DFT results

DFT-r2SCAN gives willemite-II Si<sub>3</sub>N<sub>4</sub> (No. 220) ((111) in-plane biaxial strain of +3%, no out-of-plane cell relaxation) a theoretical E<sub>g</sub>^dir of 4.277 eV. Experimentally, unstrained Si3N4 (γ, spinel, Fd-3m) has a band gap of 5.05 eV (direct).